NbMoSSe3 (P3m1)
functional: PBE
remark: doubtful: it includes the strain energy of another functional's geometry
formation enthalpy: -0.79 eV atom⁻¹

IrCu2 (I4/mmm)
functional: PBE
average volume per atom: 13.0 Å3/atom

CrSSe, sheet, on the lattice of VSSe
functional: MS2
magnetization M: 0.77 μ_B/atom

Sn2LaNaO6 (P4/mmm, no. 123)
functional: PBEsol
bulk modulus: 159 GPa